DFT results

tetragonal Zn₂In₃ (space group P4/mbm)
functional: PET-OMat-S (machine-learned potential)
shear modulus (Hill average): 1.94 GPa
Young's modulus (Hill average): 5.71 GPa
elastic constant C11: 46.58 GPa
elastic constant C12: 37.39 GPa
elastic constant C13: 28.92 GPa
elastic constant C33: 37.31 GPa

orthorhombic CaPtAl₄ (space group Cmcm)
functional: PET-OMAD-S (machine-learned potential)
shear modulus (Hill average): 39.80 GPa
Young's modulus (Hill average): 102.1 GPa
Poisson's ratio (Hill average): 0.283
longitudinal speed of sound in a polycrystal: 5.065 km/s
transverse speed of sound in a polycrystal: 2.786 km/s
elastic Debye temperature: 349.4 K

triclinic Cd₂SnGePSb₃ (space group P1)
functional: PET-OMAD-S (machine-learned potential)
shear modulus (Hill average): 20.21 GPa
Young's modulus (Hill average): 53.19 GPa
highest zone-centre vibration of the computed cell: 324.6 cm⁻¹
energy of mixing from Cd2Sn2PSb3 and Cd2Ge2PSb3 in the C2 structure: 1.867 meV/atom
Poisson's ratio (Hill average): 0.316
longitudinal speed of sound in a polycrystal: 3.656 km/s

orthorhombic ZrWGe (space group Pnma)
functional: SevenNet-0 (machine-learned potential)
remark: doubtful: it relaxed to a cell whose proportions differ from the given one's by over 8%
shear modulus (Hill average): 38.65 GPa
Young's modulus (Hill average): 107.6 GPa
Poisson's ratio (Hill average): 0.392
longitudinal speed of sound in a polycrystal: 4.496 km/s
transverse speed of sound in a polycrystal: 1.898 km/s
elastic Debye temperature: 244.1 K